1. In2SbTe (110) (space group #123), 6.1 Å film: MACE-MPA-0 (machine-learned potential) specific surface energy 0.2 J/m²
2. AlGeO3 (11-20) (space group #162), 7.3 Å film: GGA-PBEsol specific surface energy 1.5 J/m²